Calculated properties

We ran r²SCAN on the (110) face of CuAu₂Pd₂ (No. 12) (14.1 Å slab) and found that its surface energy σ is 1.53 J m⁻².
When the (101) face of Zn₄AgSr₅ (No. 123) (3.7 Å slab) is calculated with GGA-PBEsol, the surface energy σ is 0.73 J m⁻².
We ran r²SCAN on the (112̄0) face of rubidium calcium chloride (No. 161) (11.3 Å slab) and found that its surface energy σ is 0.30 J m⁻².
When the (001) face of Zn₂Pd₈As (No. 71) (13.2 Å slab) is calculated with GGA-PBEsol, the surface energy σ is 1.53 J m⁻².